NaTlFe2Se4 [C2]
functional: GGA-PBEsol
average distance from the Se site to its 2 nearest neighbors: 2.302 angstrom